{"formula": "bare Cu(111)", "case": "Hf atom (bonded to 2 Cl and 10 C) of intact adsorbed HfCp2Cl2, coverage 1.14 per nm²", "xc": "RPBE ΔSCF on r2SCAN+rVV10 geometries", "remark": "not checked against measurements; a charge-transfer final state, so the main line may lie higher; less sure for a transition metal in a compound", "core-level Hf 4f7/2 binding-energy shift (relative to Hf bonded to 2 Cl and 10 C in gaseous HfCp2Cl2, after adding the adsorbate-free surface's work function) [eV]": -1.16}
{"formula": "magnesia", "sg": "Fm3̄m, No. 225", "case": "recoiling Mg atom, primary knock-on atom with 6 bonds to O, given 81 eV of kinetic energy along [-1 -0.15 0.14], 12° from head-on with a bonded neighbor, aimed 0.4 Å wide of the O atom 2.0 Å ahead, one 184-atom simulation at 0 K", "xc": "r²SCAN", "remark": "not checked against measurements", "excess potential energy ΔE_pot over the pristine lattice at the trajectory's highest-energy snapshot [eV]": 57.11}
{"formula": "α-cristobalite SiO2(101) with 4.9 single silanols per nm²", "case": "C atom (in C12H29HfO4; bonded to H, O and 2 C; C-O 1.43 Å, C-C 1.52 Å; one of 3 alike) of reacted Hf(OiPr)4 (turned into C12H29HfO4 (with H from the slab, on O)), coverage 0.61 per nm²", "xc": "HSE06 ΔSCF on r2SCAN+rVV10 geometries", "remark": "not checked against measurements; other products may be lower", "core-level C 1s binding-energy shift (relative to C bonded to H, O and 2 C in gaseous Hf(OiPr)4) [eV]": -0.37}
{"formula": "GaN(0001), with OH on three in four of the top Ga atoms and H2O on the rest", "case": "aniline adsorbed, 1.05 nm² cell, gas at 10 Pa", "xc": "transition-state theory on rev-vdW-DF2//r2SCAN+rVV10", "remark": "not checked against measurements; the polar slab has an unscreened field; the slab has a lower form", "log10 of the equilibrium site occupancy (fraction of sites) by the intact molecule at 250 °C, neglecting reactions": -7.6}
{"formula": "4H-SiC", "sg": "P63mc", "case": "Te on C's site, 4H polytype, quasi-cubic (k) C site, charge +2, no free-carrier scattering, 1e20 defects/cm³", "xc": "PBEsol (partly with r2SCAN force constants) + T-matrix and Boltzmann transport", "remark": "the same calculation in r2SCAN missed its lab check on dopants that give free carriers; the defect's scattering is probably a little low; from a small supercell, whose images affect the defect strongly", "300 K lattice thermal conductivity k_⊥c [W/m-K]": 137, "κ_ph(300 K) along c [W/m-K]": 122}
{"formula": "gas-phase ion-pair formation e⁻ + RhCp(C2H4)(CO) → Rh(C2H4)(CO)⁺ + Cp⁻ + e⁻", "xc": "B2GP-PLYP-D3(BJ)//ωB97X-D3(BJ)", "remark": "not checked against measurements; a ground state's spin is unsure", "thermochemical reaction threshold ΔE(0 K) [eV]": 9.45}
{"formula": "gas-phase reaction MoO2Br2 + HOSiH2OSiH2OH → MoO2(OSiH2OSiH2OH)Br + HBr", "case": "second reactant: a molecular model of a pair of neighbouring silanols; surface modeled: silica", "xc": "ωB97M-V//ωB97X-D3(BJ)", "remark": "another of the model's groups binds in the highest saddle, which may lie too low", "Eckart transmission coefficient for the highest-energy transition state at 100 °C": 1.1, "Eckart transmission coefficient for the highest-energy transition state at 200 °C": 1.1, "Eckart transmission coefficient for the highest-energy transition state at 300 °C": 1, "Eckart transmission coefficient for the highest-energy transition state at 400 °C": 1}
{"formula": "hydrogenated amorphous silicon-carbon alloy (a-SiC:H) with 42 at.% H (model composition Si₄₀C₄₄H₆₀)", "case": "reaction Si-C + H2O → Si-OH + H-C of one molecule with one Si-C bond, at one 1.9 Å bond picked for a low transition state, with the attacked Si bonded to 4 C, and the leaving C to 4 Si at angles of 86°, 121° and 122° to the bond, at the transition state", "xc": "r2SCAN+rVV10", "remark": "the glass is a bond-switching model", "imaginary vibrational frequency with the remaining glass atoms frozen [cm-1]": 760, "separation between the Si under attack and the departing C [Å]": 2.13, "Si–O distance (attacked atom to the molecule's O) [Å]": 1.96, "separation between the incoming molecule's O and the transferred H [Å]": 1.27, "leaving C–transferred H separation [Å]": 1.28}